| crystal | case | method | remark | enthalpy at 298 K with respect to the infinitely separated reactants [kJ/mol] |
|---|---|---|---|---|
| post-reaction complex of the abstraction NbF5 + GeH3 → NbF4 + GeH3F in the gas phase | S = 1/2 | r2SCAN-D4//ωB97X-D3(BJ) | not checked against measurements | -35.8 |